Calculated properties

MACE-MPA-0 (machine-learned potential) run on molybdenum ditelluride, free-standing 2D crystal, +0.5% equibiaxial in-plane strain finished: elastic strain energy = 0.721 meV per atom, average in-plane stress σ_2D (+ tensile, − compressive) = 0.636 N/m